Calculated properties

crystal, symmetry, system, method, remark, result
hexagonal Ge2Sb2Te5, P-3m1, +1% uniaxial strain along [1-100], rev-vdW-DF2, -, "energy relative to the unstrained cell 0.574 meV/atom; uniaxial stress, positive in tension 0.625 GPa"
AlGa₂InSb₄, #6, under biaxial strain of -1.6% in the (001) plane, PBE, -, energy relative to the unstrained cell 4.792 meV/atom
δ2-molybdenum mononitride, -, under biaxial strain of +0.5% in the (0001) plane, PET-OMAD-S (machine-learned potential), -, "energy relative to the unstrained cell 0.876 meV/atom; mean in-plane stress, positive in tension 2.855 GPa"
beta-silicon nitride, #176, "+2% strain along the [0001] axis, no transverse cell relaxation", SevenNet-0 (machine-learned potential), -, "energy relative to the unstrained cell 6.088 meV/atom; uniaxial stress, positive in tension 9.054 GPa"
Mg₃Pb₅S₇Se, #160, "+1.6% equibiaxial strain in (0001), other strain components zero", r2SCAN, -, "energy relative to the unstrained cell 4.774 meV/atom; mean in-plane stress, positive in tension 2.053 GPa"
In3GaTe2Se2, P3m1, "+2.4% biaxial strain in the (0001) plane, other dimensions held", LDA, -, "energy relative to the unstrained cell 8.767 meV/atom; mean in-plane stress, positive in tension 1.841 GPa"
Cl₁₂Cs₃Pt₂Rb, #115, under +4.5% shear between [001] and [100], PBE, -, energy relative to the unstrained cell 1.103 meV/atom; shear stress 0.244 GPa
BiFe₂O₆Ti, #146, "+2.4% strain along the [1-100] axis, no transverse cell relaxation", PET-OMat-S (machine-learned potential), not the ground state, "energy relative to the unstrained cell 4.998 meV/atom; uniaxial stress, positive in tension 5.365 GPa"